## OH-terminated α-cristobalite SiO2(101) with 4.9 single Si-OH groups per nm², band of the wag of CH2 bonded to C and N (mixed with the umbrella of CH3 bonded to C; the lower in wavenumber of 2 such; one mode per cell) at the reacting site after the step O-H* + SiMe3(NEt2) → O-SiMe2(NEt2)* + CH4, 1.6 nm² cell
r2SCAN+rVV10 results
remark: not checked against measurements; the product may have lower forms
infrared intensity (per cell, field normal to the surface): 1.0 km/mol

## H-terminated Si(100)-(2×1) (one H per dimer atom), band of the C-C stretch of CH3 bonded to C (mixed with the N-C stretch of CH3 bonded to N; N-C stretch of CH2 bonded to C and N; the 2nd highest in wavenumber of 3 such; one mode per cell) at the reacting site after the step Si-H* + Hf(NEtMe)4 → Si-Hf(NEtMe)3* + HNEtMe, 1.2 nm² cell
rev-vdW-DF2 results
remark: not checked against measurements; the product may have lower forms
infrared intensity (per cell, field normal to the surface): 0.4 km/mol